Formula, Method, Remark, Energy change on adsorbing an isolated atom on the surface (negative if bound) [eV]
a single Al adatom on Ir(111) under 3% of biaxial tension, r2SCAN+rVV10, this method missed its lab check on metal adatoms; the program warned about an electronic state, -5.126
single Ga adatom on clean tetragonal W2N(001) (β-Mo2N structure), rev-vdW-DF2, "the same calculation in r2SCAN+rVV10 missed its lab check on metal adatoms; the surface is metastable, as it has a lower form", -3.689
single zirconium atom on the (100) face of tungsten, r2SCAN+rVV10, this method missed its lab check on metal adatoms; the program warned about an electronic state; the slab's magnetism may be an artefact, -6.783
single zinc atom on the (100) face of tantalum, GGA-PBEsol, the same calculation in r2SCAN+rVV10 missed its lab check on metal adatoms, -1.807
lone Ni atom adsorbed on Rh(111) with both in-plane lattice constants expanded by 1.5%, GGA-PBEsol, the same calculation in r2SCAN+rVV10 missed its lab check on metal adatoms, -4.323
single Pt adatom on uncoated InAs(110), r2SCAN+rVV10, "this method missed its lab check on metal adatoms; the adatom is metastable, as it's lower once it enters or rearranges the surface", -4.932
single bismuth atom on the (0001) face of ruthenium, RPBE, the same calculation in r2SCAN+rVV10 missed its lab check on metal adatoms, -3.604
lone Ti atom adsorbed on Cu(111) with both in-plane lattice constants expanded by 3%, GGA-PBEsol, the same calculation in r2SCAN+rVV10 missed its lab check on metal adatoms, -3.823
single Hf atom adsorbed on monolayer hexagonal BN, HSE06+D3(BJ)//r2SCAN+rVV10, the same calculation in r2SCAN+rVV10 missed its lab check on metal adatoms, -0.656
lone Ir atom adsorbed on Al(111) with both in-plane lattice constants expanded by 1.5%, r2SCAN+rVV10, "this method missed its lab check on metal adatoms; the adatom is metastable, as it's lower once it enters or rearranges the surface; it's partly embedded in the top layer", -6.913
one Ge adatom on H/Si(100)-(2×1) with H–Si–Si–H dimers, rev-vdW-DF2, not checked against measurements, -2.548
single Cl adatom on bare W-terminated WC(0001), RPBE, not checked against measurements, -3.934
isolated H adatom on single-layer MoTe2, r2SCAN+rVV10, not checked against measurements; the program warned about an electronic state; may depend on the cell and k-mesh, -1.489
single magnesium atom on the (111) face of palladium, GGA-PBEsol, the same calculation in r2SCAN+rVV10 missed its lab check on metal adatoms, -3.016
a single Cu adatom on Ag(111) under 3% of biaxial compression, r2SCAN+rVV10, this method missed its lab check on metal adatoms, -2.611
isolated Al adatom on single-layer WS2, HSE06+D3(BJ)//r2SCAN+rVV10, the same calculation in r2SCAN+rVV10 missed its lab check on metal adatoms; D3's coefficients switch near this geometry; the program warned about an electronic state, -1.197